BEEF-vdW gives a neutral Au monovacancy in cubic Nb6RhAu (Pm-3) (cell size N_atoms = 32) a near-Fermi-level density of states (DOS, window half-width ≈ 0.4 eV) of 1.057 states/eV per atom.
DFT (r2SCAN) gives a neutral Ti-on-Bi antisite in hexagonal TiBiSe2 (P-6m2) (cell size N_atoms = 36) a near-Fermi-level density of states (DOS, window half-width ≈ 0.4 eV) of 0.405 states/eV per atom, a spin polarization ratio near the Fermi energy of 49.26 % and a maximum local spin moment of 1.419 Bohr magnetons.
v2-sregTM gives cubic AuSb (Fm-3m) a near-Fermi-level density of states (DOS, window half-width ≈ 0.4 eV) of 0.482 states/eV per atom.
DFT (LDA) predicts that orthorhombic MgRuSi4 (Fmmm) has a near-Fermi-level density of states (DOS, window half-width ≈ 0.4 eV) of 0.172 states/eV per atom.
DFT (LDA) gives Nb5Ru (P4/mmm) a near-Fermi-level density of states (DOS, window half-width ≈ 0.4 eV) of 0.846 states/eV per atom.
MS-B86bl predicts that an I substitutional on Te (site 2 of 2) in rhombohedral La8Bi3Te4Se (R-3m) (1 of 8 replaced) has a near-Fermi-level density of states (DOS, window half-width ≈ 0.4 eV) of 0.550 states/eV per atom.
hybrid DFT (HSE06) predicts that W2Si10C11N (P1) has a near-Fermi-level density of states (DOS, window half-width ≈ 0.4 eV) of 0.320 states/eV per atom.
HISS gives hexagonal CoPtNi6 (P-6m2) (remark: doubtful: the cells may be in different spin or electronic states, so their differences needn't come from the stated change) a near-Fermi-level density of states (DOS, window half-width ≈ 0.4 eV) of 0.301 states/eV per atom, a spin polarization ratio near the Fermi energy of -31.02 % and a maximum local spin moment of 2.325 Bohr magnetons.
DFT (r2SCAN) gives a neutral O monovacancy in tetragonal CaLa2SnO (P4/mmm) (cell size N_atoms = 30) a near-Fermi-level density of states (DOS, window half-width ≈ 0.4 eV) of 0.735 states/eV per atom.
hybrid DFT (HSE06) gives a neutral Ru monovacancy in tetragonal Y2RuCoSi2 (P-4m2) (cell size N_atoms = 24) a near-Fermi-level density of states (DOS, window half-width ≈ 0.4 eV) of 0.391 states/eV per atom.
r2SCAN+SOC predicts that a Ge substitutional on Ga in tetragonal TaRuRhGa (I-4m2) (1 of 8 replaced) has a near-Fermi-level density of states (DOS, window half-width ≈ 0.4 eV) of 0.305 states/eV per atom.
hybrid DFT (HSE06) predicts that tetragonal OsAl2B2 (P4/mbm) has a near-Fermi-level density of states (DOS, window half-width ≈ 0.4 eV) of 0.154 states/eV per atom.
hybrid DFT (HSE06) predicts that cubic ZrAuCu4 (F-43m) has a near-Fermi-level density of states (DOS, window half-width ≈ 0.4 eV) of 0.348 states/eV per atom.
DFT (r2SCAN) predicts that a neutral S monovacancy (site 2 of 3) in a sheet of MnNb2S6 (cell size N_atoms = 27) (remark: not the ground state) has a near-Fermi-level density of states (DOS, window half-width ≈ 0.4 eV) of 0.216 states/eV per atom, a spin polarization ratio near the Fermi energy of -25.47 %, a total magnetization of the cell of 9.152 Bohr magnetons and a maximum local spin moment of 3.606 Bohr magnetons.
vdW-DF2 gives tetragonal Mg2MnIr5B2 (P4/mbm) (remark: not the ground state) a near-Fermi-level density of states (DOS, window half-width ≈ 0.4 eV) of 0.370 states/eV per atom, a spin polarization ratio near the Fermi energy of 32.05 % and a maximum local spin moment of 2.951 Bohr magnetons.
optB88-vdW gives Y2Pd6PS7 (Cm) (close pair) a near-Fermi-level density of states (DOS, window half-width ≈ 0.4 eV) of 0.252 states/eV per atom.
hybrid DFT (HSE06) predicts that monoclinic YNi4InAl2 (C2/m) has a near-Fermi-level density of states (DOS, window half-width ≈ 0.4 eV) of 0.472 states/eV per atom.
BEEF-vdW predicts that a neutral Cu monovacancy (next to 3 Al and 9 Cu) in monoclinic NiCu2Al (Cm) (cell size N_atoms = 36) has a near-Fermi-level density of states (DOS, window half-width ≈ 0.4 eV) of 0.516 states/eV per atom.
rev-vdW-DF2 predicts that an Al substitutional on Ga (12-fold site) in trigonal Zr3IrGa5 (P31m) (1 of 15 replaced) has a near-Fermi-level density of states (DOS, window half-width ≈ 0.4 eV) of 0.431 states/eV per atom.
AM05 predicts that rhombohedral TaWMo4Al2 (R-3m) has a near-Fermi-level density of states (DOS, window half-width ≈ 0.4 eV) of 0.947 states/eV per atom.
DFT (LDA) predicts that Mn2FePtNi4 (Cmmm) has a near-Fermi-level density of states (DOS, window half-width ≈ 0.4 eV) of 1.180 states/eV per atom, a spin polarization ratio near the Fermi energy of -4.78 % and a maximum local spin moment of 3.218 Bohr magnetons.
HISS gives a Ni substitutional on Fe in monoclinic FeCo2AlC (P2/m) (1 of 6 replaced) (remark: doubtful: the cell isn't fully relaxed) a near-Fermi-level density of states (DOS, window half-width ≈ 0.4 eV) of 0.134 states/eV per atom, a spin polarization ratio near the Fermi energy of 46.26 %, a total magnetization of the cell of 30.07 Bohr magnetons and a maximum local spin moment of 2.522 Bohr magnetons.
DFT (PBEsol) predicts that a neutral Ge monovacancy in monoclinic Ti4Si3Ge (P2/m) (cell size N_atoms = 32) has a near-Fermi-level density of states (DOS, window half-width ≈ 0.4 eV) of 0.677 states/eV per atom.
vdW-DF2 gives a neutral Bi-on-Sr antisite (site 2 of 4) in Sr10Bi4O3 (I4/mmm) (34-atom cell) (remark: doubtful) a near-Fermi-level density of states (DOS, window half-width ≈ 0.4 eV) of 0.300 states/eV per atom.
HLE17 gives an As substitutional on O in pyrite-type ruthenia (1 of 16 replaced) a near-Fermi-level density of states (DOS, window half-width ≈ 0.4 eV) of 0.627 states/eV per atom.
DFT (r2SCAN) predicts that a W substitutional on Mo in cubic MgMoFe4 (F-43m) (1 of 4 replaced) (remark: doubtful) has a near-Fermi-level density of states (DOS, window half-width ≈ 0.4 eV) of 0.630 states/eV per atom, a spin polarization ratio near the Fermi energy of 19.98 %, a total magnetization of the cell of 31.4 Bohr magnetons and a maximum local spin moment of 2.490 Bohr magnetons.
BEEF-vdW predicts that tetragonal MgScZr2C (P4/mmm) has a near-Fermi-level density of states (DOS, window half-width ≈ 0.4 eV) of 0.722 states/eV per atom.
DFT (r2SCAN) predicts that a Zr substitutional on Hf (3-fold site) in hexagonal Hf4SeS (P-6m2) (1 of 16 replaced) has a near-Fermi-level density of states (DOS, window half-width ≈ 0.4 eV) of 0.451 states/eV per atom.
optB88-vdW predicts that Zr substituting for W in W2B (I4/mcm) (1 in 16) has a near-Fermi-level density of states (DOS, window half-width ≈ 0.4 eV) of 0.519 states/eV per atom.
DFT (r2SCAN) gives trigonal V3Mo5N8 (P-3m1) a near-Fermi-level density of states (DOS, window half-width ≈ 0.4 eV) of 0.476 states/eV per atom.
vdW-DF3-opt2 gives tetragonal MgNbPt2 (P4/mmm) a near-Fermi-level density of states (DOS, window half-width ≈ 0.4 eV) of 0.432 states/eV per atom.
DFT (r2SCAN) predicts that tetragonal SrTaIr2Al (I-4m2) has a near-Fermi-level density of states (DOS, window half-width ≈ 0.4 eV) of 0.687 states/eV per atom.